First-principles data

With PBEsol+U, we obtain for ZnMgSiGeO6 in R3 (remark: doubtful: it includes the strain energy of another functional's geometry) a mixing enthalpy with respect to R3 MgZnGe2O6 and R3 MgZnSi2O6 of 6.931 meV/atom.